YCuTeS [P21/c], Y_Cu defect / HSE06 (remark: further charges may be stable) / ε(2+/+) − E_v 1.10 eV / E_c − ε(2+/+) 0.04 eV / ε(+/0) − E_v 1.13 eV / E_c − ε(+/0) 0.00 eV